Simulation summary

At the HSE06 level, hexagonal ZnMoN<sub>2</sub> in P6<sub>3</sub>mc shows a computed E<sub>g</sub>^dir of 2.022 eV.
At the HSE06 level, PdSn2 in Fm-3m (-3% uniaxial strain along [001]) (remark: doubtful) shows an E(ε) − E(0) of 3.048 meV per atom.
At the PET-OMAD-S (machine-learned potential) level, hexagonal Zr<sub>2</sub>PtPdAl<sub>2</sub> in P-6m2 shows a bulk modulus K of 135 GPa.
At the PET-OMat-S (machine-learned potential) level, tetragonal CaPd<sub>2</sub>P<sub>2</sub> in P4/mmm shows a G<sub>H</sub> of 36.33 GPa, a Young's modulus (Voigt–Reuss–Hill average) of 97.23 GPa, a single-crystal elastic constant C11 of 153.9 GPa, a single-crystal elastic constant C12 of 57.92 GPa, a single-crystal elastic constant C13 of 66.64 GPa and a single-crystal elastic constant C33 of 227.1 GPa.